First-principles data

4H-SiC/SiO<sub>2</sub> heterostructure formed on the polar faces (model no. 3), C atom (bonded to 4 Si at 1.83 to 2.06 Å; 1.8 Å from the defect's centre; 1.1 Å into the 4H-SiC from the interface at the Si face (0001) of 4H-SiC) at a Si dangling bond (backed by three C) (charge +1; 1.0 Å into the 4H-SiC from the interface at the Si face (0001) of 4H-SiC) in a stack by r2SCAN ΔSCF on HSE06 geometries (remark: atoms' shifts narrowly missed their lab check; one small model of the interface) => E<sub>B</sub>(C 1s, with defect) − E<sub>B</sub>(C 1s, same atom without defect) 0.97 eV
SiN(CH<sub>3</sub>)<sub>2</sub>* + H* → HN(CH<sub>3</sub>)<sub>2</sub>* + Si* on the Si-terminated PtSi(011) surface (b < a < c) by RPBE//rev-vdW-DF2 (remark: not checked against measurements) => reaction energy at infinite separation of the adsorbed species 0.16 eV
the gas-phase reaction SiH3(NH2) → SiH3 + NH2 by PBE0-D3(BJ) (remark: not checked against measurements) => BDE_298 411.3 kJ mol⁻¹, reaction entropy at 298 K and 1 bar 147 J/(mol K)
H-terminated Si(001)-(2×1) under +1.5% biaxial strain, neutral Ge atom on Si's site, 2.44 nm² slab cell by rev-vdW-DF2//r2SCAN+rVV10 (remark: r2SCAN+rVV10 missed its lab check) => segregation energy from the ninth to the sixth atomic layer, negative if favourable 0.00 eV